{"formula": "otherwise H-passivated (110) surface of Ge", "case": "band of the Ge-H stretch of GeH bonded to three Ge (one mode per cell) at the reacting site before the step GeH4(g) → GeH3* + H* (at two bonded surface atoms (bare Ge and bare Ge)), computational cell 1.4 nm² in area", "xc": "DFT (PBEsol)", "remark": "not checked against measurements", "IR intensity per cell with the field normal to the surface [km/mol]": 15}
{"formula": "vacuum-separated ZrO2 (001) slab containing 6 cation planes and constructed from the non-centrosymmetric orthorhombic structure (space group Pca2_1)", "case": "polar axis: c, substitution: O → 2 F, substitutions per face per cell: 1, cell area: 27 Å², face labels: by as-cut polarization", "xc": "one-shot HSE06 on r²SCAN+rVV10 orbitals and geometries", "remark": "not checked against measurements; the film left that phase as it relaxed, and what it became depends on the search", "surface excess energy per unit area, averaged over the top and bottom surfaces and referenced to the crystal and free HF and H2O at 0 K [J/m²]": -0.299, "relative energy (references: monoclinic P21/c bulk, free HF and free H2O, 0 K) [meV per cation]": -20.7}
{"formula": "amorphous In-Ga-Zn oxide (In:Ga:Zn = 2:3:1)", "case": "O atom (bonded to 2 In and 1 Ga; 3.22 Å from the defect) at interstitial H (charge +1; as a hydroxyl; nearest metals Ga at 2.4 Å, Zn at 2.8 Å, In at 2.8 Å, In at 3.4 Å and In at 3.5 Å)", "xc": "HSE06 on r²SCAN geometries", "remark": "such values missed their lab check; a learned potential made the glass", "oxygen-17 quadrupolar coupling C_Q [MHz]": 5.28}
{"formula": "rutile-type TiO2", "case": "(001) film strained to take up 25% of its lattice mismatch with RhO2, single-domain P42/mnm phase, ideal rutile frame with a ≤ b, at 0 K and constant strain", "xc": "DFT (LDA)", "remark": "the same calculation in r2SCAN+rVV10 missed its lab check; functionals disagree over twofold along one direction; undoped rutile TiO2 comes out much too soft", "avg. static dielectric constant κ": 205, "out-of-plane static κ": 276, "static dielectric constant ε_0 in the a direction": 169, "b-axis static dielectric constant": 169, "static relative permittivity along the c axis": 276}
{"formula": "amorphous mixed oxide of indium, gallium and zinc in the atomic proportions 1:4:1", "case": "O atom (of those within 4 Å) whose 1s level changes most at interstitial H (charge -1)", "xc": "DFT (r2SCAN)", "remark": "such values missed their lab check; a learned potential made the glass; some sites include a lasting rearrangement of the glass; most sites probably have a lower form", "8-site mean of the magnitude of C_Q = eQV_zz/h for O-17 [MHz]": 5.14, "unsigned ¹⁷O QCC (C_Q), min. over 8 sites [MHz]": 3.65, "largest absolute ¹⁷O NQCC (C_Q) of 8 oxygen sites [MHz]": 5.81, "standard deviation (1σ) of the magnitude of the ¹⁷O quadrupolar coupling constant C_Q over 8 sites [MHz]": 0.68}
{"formula": "gas-phase ion-pair formation e⁻ + InMe(NCO) → In(NCO)⁻ + CH3⁺ + e⁻", "xc": "PBE0-D3(BJ)//ωB97X-D3(BJ)", "remark": "not checked against measurements", "E_th (thermochemical, 0 K) [eV]": 10.00}
{"formula": "reaction CH4* → CH3* + H* on Al/Ni-terminated NiAl(110) precovered with 8.5 CH3 per nm²", "case": "slab area 0.94 × 10⁻¹⁴ cm² per cell", "xc": "RPBE//rev-vdW-DF2", "remark": "not checked against measurements", "reaction energy E_rxn, non-interacting separate adsorbates [eV]": 2.31}
{"formula": "unimolecular decomposition of the free PbOF cation to O + PbF⁺", "xc": "ωB97M-V//ωB97X-D3(BJ)", "remark": "not checked against measurements; a ground state's spin is unsure", "dissociation energy (T = 0 K) [eV]": 0.44}